crystal	symmetry	system	theory	result	measured
Ag2Ni3Sn2	R-3m	-	DFT (LDA)	density of electronic states g(E) within roughly 0.2 eV on either side of the Fermi level 0.465 states/eV per atom	-
Ag3BiTe4	C2/m	-	DFT-HSE06	density of electronic states g(E) within roughly 0.2 eV on either side of the Fermi level 0.292 states/eV per atom	-
TlF (thallium fluoride)	P4/nmm	at p = 1.5 GPa	HSE06+BSE	BSE refractive index at 589 nm 2.684	TlF (Pbcm) at ambient pressure: refractive index 2.055 (at 589 nm)
TaMoSe2Te2	P3m1	under biaxial strain of +1.6% in the (0001) plane	DFT (LDA)	density of electronic states g(E) within roughly 0.2 eV on either side of the Fermi level 0.517 states/eV per atom	-
AgInSn intermetallic	Ima2	-	DFT-r2SCAN	crystal density 8.217 g cm⁻³; mean nearest-neighbour (NN) distance of indium for a coordination number of 15 3.401 Å; mean nearest-neighbour (NN) distance of tin for a coordination number of 15 3.402 Å	-
perovskite Ti3AlC	-	+1.5% [110] uniaxial strain	WC	density of electronic states g(E) within roughly 0.2 eV on either side of the Fermi level 0.616 states/eV per atom	-
Hf2N2Se	P63/mmc	-	DSH	calculated band gap 1.58 eV	-
TiSiC2	P3m1	at p = 3 GPa	DSH	calculated band gap 1.91 eV	-